Calculations on the Ru-B pair (Ru on Cu's site and interstitial B) in Cu (space group Fm-3m) (108-site supercell) with DFT-r2SCAN (remark: not checked against measurements; the lone B has another site of nearly the same energy) yield a binding energy (of the most stable configuration found, positive if they attract) of 0.862 eV.
Calculations on single Ti atom on freestanding 1H-MoS2 monolayer with two adjacent S vacancies in the top S layer with RPBE on r2SCAN+rVV10 geometries (remark: the same calculation in r2SCAN+rVV10 missed its lab check) yield a binding energy (at its deepest site, against the free atom, positive if bound) of 5.05 eV, an energy relative to the free atom (at the transition state for passing through) of -1.75 eV, an energy relative to an adatom on the pristine sheet (at its deepest site) of -2.97 eV and an energy relative to an adatom on the pristine sheet (at the transition state for passing through) of 0.33 eV.
Calculations on lone K atom on a substrate-free pristine 1T-TiS2 single layer with r2SCAN+rVV10 (remark: this method missed its lab check) yield a binding energy (at its deepest site, against the free atom, positive if bound) of 3.45 eV, an energy relative to the free atom (at the transition state for passing through) of 2.76 eV, an energy relative to bulk K (at its deepest site) of -2.53 eV and an energy relative to bulk K (at the transition state for passing through) of 3.68 eV.
With r2SCAN+rVV10, we obtain for one Ga atom on free-standing monolayer GaS with one S vacancy in the upper face (remark: this method missed its lab check; may not be converged) a binding energy (at its deepest site, against the free atom, positive if bound) of 2.13 eV, an energy relative to the free atom (at the transition state for passing through) of 0.58 eV, an energy relative to bulk Ga (at its deepest site) of 0.90 eV, an energy relative to bulk Ga (at the transition state for passing through) of 3.61 eV, an energy relative to an adatom on the pristine sheet (at its deepest site) of -1.36 eV and an energy relative to an adatom on the pristine sheet (at the transition state for passing through) of 1.36 eV.
Calculations on Ga adatom on a free-standing 1H-MoS2 monolayer with a V_S2 column vacancy (top and bottom S of the same column missing) with rev-vdW-DF2 on r2SCAN+rVV10 geometries (remark: the same calculation in r2SCAN+rVV10 missed its lab check) yield a binding energy (at its deepest site, against the free atom, positive if bound) of 2.37 eV, an energy relative to the free atom (at the transition state for passing through) of 0.76 eV, an energy relative to an adatom on the pristine sheet (at its deepest site) of -1.06 eV and an energy relative to an adatom on the pristine sheet (at the transition state for passing through) of 2.07 eV.
With HSE06+rVV10 on r2SCAN+rVV10 geometries, we obtain for single Li atom on freestanding 1H-WSe2 monolayer with two adjacent Se vacancies in the top Se layer (remark: the same calculation in r2SCAN+rVV10 missed its lab check) a binding energy (at its deepest site, against the free atom, positive if bound) of 2.49 eV, an energy relative to the free atom (at the transition state for passing through) of 1.55 eV, an energy relative to an adatom on the pristine sheet (at its deepest site) of -1.31 eV and an energy relative to an adatom on the pristine sheet (at the transition state for passing through) of 2.73 eV.
Calculations on single Ni atom on freestanding pristine monolayer 1H-MoTe2 with rev-vdW-DF2 on r2SCAN+rVV10 geometries (remark: the same calculation in r2SCAN+rVV10 missed its lab check) yield a binding energy (at its deepest site, against the free atom, positive if bound) of 4.03 eV and an energy relative to the free atom (at the transition state for passing through) of -3.73 eV.
Calculations on lone manganese adatom on suspended monolayer 1H-WSe2 with one W vacancy and its entire first Se coordination shell of six atoms also vacant with rev-vdW-DF2 on r2SCAN+rVV10 geometries (remark: the same calculation in r2SCAN+rVV10 missed its lab check; the empty opening is metastable) yield a binding energy (at its deepest site, against the free atom, positive if bound) of 4.93 eV and an energy relative to an adatom on the pristine sheet (at its deepest site) of -4.56 eV.